DFT results

| Compound | Symmetry | Functional | DOS near E_F (about ±0.4 eV) [states/eV per atom] |
|---|---|---|---|
| MoS₈Ta₂Ti | Pmm2, No. 25 | r2SCAN+rVV10 | 0.563 |